Calculated properties

According to HSE06 hybrid DFT, a (110) film of Ta2WCu (about 9 Å thick, with Rh for the outermost Cu) has a vacuum work function of 4.81 eV.
At the HSE06 hybrid DFT level, the (100) surface of RbPO3 [P21/c] (11.9 Å film) shows an electron affinity of 0.88 eV.
At the DFT (PBEsol) level, a (110)-oriented surface of Y₃NbRu₄ [P4/mmm, tetragonal] (slab thickness = 6.9 Å) shows a surface energy per unit area of 1.87 J m⁻².
At the DFT (PBEsol) level, As substituting for Te (site 2 of 2) in Ge7S3Se2Te2 [P1] (1 in 4) shows a unit-cell parameter a of 3.872 Å, a length of lattice vector b of 8.761 Å, a c-axis length of 10.01 Å, a mean distance between the dopant and its 6 nearest neighbours of 2.713 Å and a relative change in mean atomic volume of -2.977 %.
According to r2SCAN meta-GGA, a neutral vacant Ru site (Va_Ru) in Ca₃Ru₄Ge₄ [I4̄3m, cubic] (cell size N_atoms = 44) has an electronic density of states near the Fermi level (within about 0.4 eV) of 0.471 states/eV per atom.
At the r2SCAN meta-GGA level, a (100)-oriented surface of Cs₂SnCl₂At₂ [I4/mmm, tetragonal] (slab thickness = 11.1 Å) shows a surface energy per unit area of 0.14 J m⁻².
At the HSE06 hybrid DFT level, a neutral Mg vacancy in MgScGa [P31m] (27-atom cell, from the pure elements) (remark: doubtful: it includes the strain energy of another functional's geometry) shows a ΔEf of 1.65 eV.
According to r2SCAN+D4, a Cl atom occupying a F lattice site (Cl_F) in cubic perovskite CsSrF₃ (site fraction 1/21) has a calculated largest eigenvalue gap in the neighborhood of the Fermi level of 6.627 eV and a calculated energy gap between occupied and unoccupied states of 6.627 eV.
At the DFT-LDA level, a Ta atom occupying a Mg lattice site (Ta_Mg) in MgCN₂ [R3̄m, rhombohedral] (site fraction 1/16) shows a total spin moment ms of the cell of 3 Bohr magnetons and a largest on-site spin moment of 1.771 Bohr magnetons.
At the r2SCAN+SOC level, a neutral vacant Si site (Va_Si) (next to 1 Ge, 4 Mo, 4 Si and 1 W) in WMoGeSi₃ [P4/mmm, tetragonal] (cell size N_atoms = 48) shows an electronic density of states near the Fermi level (within about 0.4 eV) of 0.247 states/eV per atom.
At the TASK level, a (001)-oriented surface of LaGaSe₂ [Cmcm, orthorhombic] (slab thickness = 8.4 Å) shows an electron affinity of 3.36 eV.
According to DFT (PBEsol), a (110)-oriented surface of TiAgZnIn [P4mm, tetragonal] (slab thickness = 4.2 Å) has a surface energy per unit area of 1.23 J m⁻².
At the OFR2 level, a (010)-oriented surface of Ir₇Rh₃ [C2/m, monoclinic] (slab thickness = 7.6 Å) shows a vacuum work function of 5.41 eV.
According to DFT-LDA, a (100)-oriented surface of LaAu₂GaSn [P4/nmm, tetragonal] (slab thickness = 9.1 Å) has a calculated VBM–CBM gap of 0.00 eV.
At the BLYP level, a (112̄0)-oriented surface of ZrAuIn [P6₃/mmc, hexagonal] (slab thickness = 4.8 Å) (remark: doubtful) shows a vacuum work function of 3.61 eV.
According to TM, a (110)-oriented surface of CoPtNi₃ [I4mm, tetragonal] (slab thickness = 7.3 Å) has an electronic density of states near the Fermi level (within about 0.2 eV) of 1.260 states/eV per atom, a spin polarization ratio near the Fermi energy of -68.17 % and a largest on-site spin moment of 1.977 Bohr magnetons.
According to PBEsol+D3(BJ), a (100)-oriented surface of Mg₂Zn₃S₄Se [I4̄m2, tetragonal] (slab thickness = 5.8 Å) has a VBM depth below vacuum of 5.63 eV.
At the MS0 level, a (110)-oriented surface of Ca₂Au₃Al₄Si₂ [Cmmm, orthorhombic] (slab thickness = 12.2 Å) (remark: doubtful: it includes the strain energy of another functional's geometry) shows a surface energy per unit area of 1.12 J m⁻².
According to HSE03, the (110) surface of Sc4PdAg3 [P4/mmm] (7.1 Å film) has a calculated VBM–CBM gap of 0.00 eV.
According to DFT (PBEsol), neutral C at an interstitial site (Cᵢ) in ZrIr₂Cu [P4/mmm, tetragonal] (cell size N_atoms = 32) has an electronic density of states near the Fermi level (within about 0.4 eV) of 0.436 states/eV per atom.
According to HSE06 hybrid DFT, a (010)-oriented surface of PdAu₄Al [Amm2, orthorhombic] (slab thickness = 4.0 Å) (remark: doubtful) has an electronic density of states near the Fermi level (within about 0.2 eV) of 0.362 states/eV per atom.
According to N12, a Br atom occupying a Se lattice site (Br_Se) (site 1 of 2) in Pd₃AgSe₆ [R3, rhombohedral] (site fraction 1/24) (remark: doubtful: it includes the strain energy of another functional's geometry) has a ΔE_sub of -0.06 eV.
According to DFT (PBEsol), an Au atom occupying an Ag lattice site (Au_Ag) in Ba₃MgAg₂ [P4/mmm, tetragonal] (site fraction 1/8) has an electronic density of states near the Fermi level (within about 0.4 eV) of 0.873 states/eV per atom.
According to r2SCAN meta-GGA, a (001)-oriented surface of Hf₄AuS₈ [F4̄3m, cubic] (slab thickness = 5.2 Å) (remark: doubtful: it includes the strain energy of another functional's geometry) has a surface energy per unit area of 0.55 J m⁻².
At the r2SCAN meta-GGA level, a Ge atom occupying a Si lattice site (Ge_Si) in Zn₂SnSiN₄ [Pmn2₁, orthorhombic] (site fraction 1/4) shows a unit-cell parameter a of 6.383 Å, a length of lattice vector b of 5.643 Å, a c-axis length of 5.276 Å, a mean distance between the dopant and its 4 nearest neighbours of 1.858 Å and a relative change in mean atomic volume of 1.275 %.
At the DFT-LDA level, AgCu2Al2In2 [Amm2] (remark: doubtful: it includes the strain energy of another functional's geometry) shows an excess enthalpy over a mechanical mixture of I4mm AgCu₂Al₄ and I4mm AgCu₂In₄ of 59.63 meV atom⁻¹.
At the DFT (PBEsol) level, Zn₅SSe₂Te₂ [I4̄m2, tetragonal] shows an E_f of -0.56 eV atom⁻¹.
At the PET-OMAD-S (machine-learned potential) level, a Ba atom occupying a Ca lattice site (Ba_Ca) (next to 4 As and 6 Pt) in CaPtAs [Pmc2₁, orthorhombic] (site fraction 1/8) shows a ΔE_sub of 0.61 eV.
At the HSE06 hybrid DFT level, BeLa3CrS7 [P63] (remark: not the ground state) shows a calculated largest eigenvalue gap in the neighborhood of the Fermi level of 2.058 eV, a calculated energy gap between occupied and unoccupied states of 2.058 eV and a largest on-site spin moment of 2.950 Bohr magnetons.
At the r2SCAN meta-GGA level, a N atom occupying a C lattice site (N_C) in Zr₃C₂S [P6₃/mmc, hexagonal] (site fraction 1/16) shows a ΔE_sub of -1.31 eV.
At the MS2 level, a C atom occupying a N lattice site (C_N) (next to 2 Ge and 2 Si) in SnGe₂Si₃N₈ [Imm2, orthorhombic] (site fraction 1/16) (remark: doubtful) shows a total spin moment ms of the cell of 0.500 Bohr magnetons and a largest on-site spin moment of 0.126 Bohr magnetons.
At the DFT (PBEsol) level, Cd substituting for Al in In2AlAs3 [Cm] (1 in 5) shows a calculated largest eigenvalue gap in the neighborhood of the Fermi level of 0.229 eV and a calculated energy gap between occupied and unoccupied states of 0.000 eV.